DFT results

At the r2SCAN level, Zr3PbC2 (P63/mmc) shows a volume per atom of 16.8 A^3/atom.